{"formula": "HfZr2TiN4", "sg": "Pmm2", "case": "Pmm2 order with 62% unlike pairs", "xc": "GGA-PBE", "a-axis length [Å]": 3.131, "b-axis length [Å]": 5.407, "cell length c [Å]": 5.413, "ρ [g/cm3]": 8.424, "average nearest-neighbor distance ⟨dNN⟩ [Å]": 2.245}
{"formula": "rhombohedral Zn₇S₄Se₃", "sg": "R3m, #160", "case": "R3m order with 29% unlike pairs", "xc": "Stillinger-Weber (force field)", "atomic volume [Å^3/atom]": 21.1}